First-principles data

F7 H1 Mg2 Zn2 (Cm)
functional: PET-MAD-S 1.6 (machine-learned potential)
bulk modulus K: 92 GPa

AgTeSe2 (I4/mmm)
functional: revPBE+D3(BJ)
bulk modulus K: 76 GPa

wurtzite aluminum monophosphide
functional: PET-OMat-S (machine-learned potential)
bulk modulus K: 83 GPa
experiment: AlP (F-43m): bulk modulus 95 GPa

Ta9FeCoS6 (P-6)
functional: SevenNet-l3i5 (machine-learned potential)
bulk modulus K: 99 GPa